Calculated properties

DFT-HSE06 predicts that the (11-20) surface of CaCu2S2 (space group #164) (7.7 Å thin film) has an IP of 4.61 eV.